DFT results

Within DFT (r2SCAN), Ag3Mg2PtO6 (space group C2/m) (at 600 K) is found to have a 3rd-order/2nd-order force ratio in percent for thermal displacements with classical statistics of 23, a 4ph percentage of the scattering rate of heat-carrying modes of 22 and a percentage of κ_lat carried by phonon coherences of 4.
rhombohedral Pt2Te3 (space group R-3m, No. 166) (at 600 kelvin) was studied in r2SCAN+rVV10, where its 3rd-order/2nd-order force ratio in percent for thermal displacements with classical statistics equals 25, its 4ph percentage of the scattering rate of heat-carrying modes equals 13 and its percentage of κ_lat carried by phonon coherences equals 3.
Within DFT (r2SCAN), monoclinic Ba2Cu(PO4)2 (space group C2/m, No. 12) (at 600 kelvin) is found to have a 3rd-order/2nd-order force ratio in percent for thermal displacements with classical statistics of 20, a 4ph percentage of the scattering rate of heat-carrying modes of 28 and a percentage of κ_lat carried by phonon coherences of 21.
Within DFT (r2SCAN), cubic Rb2YPuO6 (space group Fm-3m, No. 225) (at 300 kelvin) is found to have a 3rd-order/2nd-order force ratio in percent for thermal displacements with classical statistics of 15, a 4ph percentage of the scattering rate of heat-carrying modes of 11 and a percentage of κ_lat carried by phonon coherences of 3.
Within r2SCAN+rVV10, monoclinic Ba2Bi2S5 (space group C2/m, No. 12) (at 300 kelvin) is found to have a 3rd-order/2nd-order force ratio in percent for thermal displacements with classical statistics of 21, a 4ph percentage of the scattering rate of heat-carrying modes of 14 and a percentage of κ_lat carried by phonon coherences of 23.
Within DFT (r2SCAN), B2 IrAl (at 300 kelvin) is found to have a 3rd-order/2nd-order force ratio in percent for thermal displacements with classical statistics of 13, a 4ph percentage of the scattering rate of heat-carrying modes of 19 and a percentage of κ_lat carried by phonon coherences of 0.00.
tetragonal Zr2TiNi4Sb4 (space group I-42m, No. 121) (at 300 kelvin) was studied in DFT (r2SCAN), where its 3rd-order/2nd-order force ratio in percent for thermal displacements with classical statistics equals 14, its 4ph percentage of the scattering rate of heat-carrying modes equals 2 and its percentage of κ_lat carried by phonon coherences equals 2.
Within DFT (r2SCAN), orthorhombic Mg3CrN4 (space group Pmn21, No. 31) (at 300 kelvin) is found to have a 3rd-order/2nd-order force ratio in percent for thermal displacements with classical statistics of 14, a 4ph percentage of the scattering rate of heat-carrying modes of 3 and a percentage of κ_lat carried by phonon coherences of 1.
monoclinic In(TeO3)Cl (space group P21/c, No. 14) (at 300 kelvin) was studied in r2SCAN+rVV10, where its 3rd-order/2nd-order force ratio in percent for thermal displacements with classical statistics equals 15, its 4ph percentage of the scattering rate of heat-carrying modes equals 6 and its percentage of κ_lat carried by phonon coherences equals 6.
monoclinic yttrium oxyfluoride (space group P21/c, No. 14) (at 300 kelvin) was studied in DFT (r2SCAN), where its 3rd-order/2nd-order force ratio in percent for thermal displacements with classical statistics equals 14, its 4ph percentage of the scattering rate of heat-carrying modes equals 11 and its percentage of κ_lat carried by phonon coherences equals 5.
Within r2SCAN+rVV10, orthorhombic Cs2LiVS4 (space group Fddd, No. 70) (at 300 kelvin) is found to have a 3rd-order/2nd-order force ratio in percent for thermal displacements with classical statistics of 21, a 4ph percentage of the scattering rate of heat-carrying modes of 24 and a percentage of κ_lat carried by phonon coherences of 19.
Within DFT (r2SCAN), cubic AlCr5S8 (space group F-43m, No. 216) (at 600 kelvin) is found to have a 3rd-order/2nd-order force ratio in percent for thermal displacements with classical statistics of 24, a 4ph percentage of the scattering rate of heat-carrying modes of 7 and a percentage of κ_lat carried by phonon coherences of 4.
orthorhombic ZrGeSe3S (space group Cmc21, No. 36) (at 600 kelvin) was studied in r2SCAN+rVV10, where its 3rd-order/2nd-order force ratio in percent for thermal displacements with classical statistics equals 24, its 4ph percentage of the scattering rate of heat-carrying modes equals 11 and its percentage of κ_lat carried by phonon coherences equals 3.
orthorhombic AgB3O5 (space group Pna21, No. 33) (at 300 kelvin) was studied in DFT (r2SCAN), where its 3rd-order/2nd-order force ratio in percent for thermal displacements with classical statistics equals 11, its 4ph percentage of the scattering rate of heat-carrying modes equals 7 and its percentage of κ_lat carried by phonon coherences equals 23.
monoclinic Sr2NbN3 (space group C2/c, No. 15) (at 600 kelvin) was studied in DFT (r2SCAN), where its 3rd-order/2nd-order force ratio in percent for thermal displacements with classical statistics equals 20, its 4ph percentage of the scattering rate of heat-carrying modes equals 14 and its percentage of κ_lat carried by phonon coherences equals 38.
Within r2SCAN+rVV10, trigonal Ba3Bi2 (space group P-3m1, No. 164) (at 300 kelvin) is found to have a 3rd-order/2nd-order force ratio in percent for thermal displacements with classical statistics of 21, a 4ph percentage of the scattering rate of heat-carrying modes of 11 and a percentage of κ_lat carried by phonon coherences of 7.
tetragonal MgZnGeO4 (space group P4122, No. 91) (at 300 kelvin) was studied in DFT (r2SCAN), where its 3rd-order/2nd-order force ratio in percent for thermal displacements with classical statistics equals 15, its 4ph percentage of the scattering rate of heat-carrying modes equals 4 and its percentage of κ_lat carried by phonon coherences equals 5.
NiSiSe3 (space group C2/m) (at 600 K) was studied in r2SCAN+rVV10, where its 3rd-order/2nd-order force ratio in percent for thermal displacements with classical statistics equals 23, its 4ph percentage of the scattering rate of heat-carrying modes equals 21 and its percentage of κ_lat carried by phonon coherences equals 3.
Within r2SCAN+rVV10, orthorhombic Sr2MgBi2 (space group Cmc21, No. 36) (at 300 kelvin) is found to have a 3rd-order/2nd-order force ratio in percent for thermal displacements with classical statistics of 19, a 4ph percentage of the scattering rate of heat-carrying modes of 9 and a percentage of κ_lat carried by phonon coherences of 5.
Within DFT (r2SCAN), monoclinic CaAsP (space group C2, No. 5) (at 300 kelvin) is found to have a 3rd-order/2nd-order force ratio in percent for thermal displacements with classical statistics of 19, a 4ph percentage of the scattering rate of heat-carrying modes of 4 and a percentage of κ_lat carried by phonon coherences of 3.
Within DFT (r2SCAN), NaYbSiO4 (space group Pnma) (at 600 K) is found to have a 3rd-order/2nd-order force ratio in percent for thermal displacements with classical statistics of 21, a 4ph percentage of the scattering rate of heat-carrying modes of 10 and a percentage of κ_lat carried by phonon coherences of 14.
monoclinic KPrSiS4 (space group P21, No. 4) (at 600 kelvin) was studied in r2SCAN+rVV10, where its 3rd-order/2nd-order force ratio in percent for thermal displacements with classical statistics equals 25, its 4ph percentage of the scattering rate of heat-carrying modes equals 16 and its percentage of κ_lat carried by phonon coherences equals 32.
monoclinic GaCrO3 (space group C2/c, No. 15) (at 600 kelvin) was studied in r2SCAN+U, where its 3rd-order/2nd-order force ratio in percent for thermal displacements with classical statistics equals 21, its 4ph percentage of the scattering rate of heat-carrying modes equals 6 and its percentage of κ_lat carried by phonon coherences equals 4.
La2MoO6 (space group I41/acd) (at 600 K) was studied in DFT (r2SCAN), where its 3rd-order/2nd-order force ratio in percent for thermal displacements with classical statistics equals 20, its 4ph percentage of the scattering rate of heat-carrying modes equals 12 and its percentage of κ_lat carried by phonon coherences equals 33.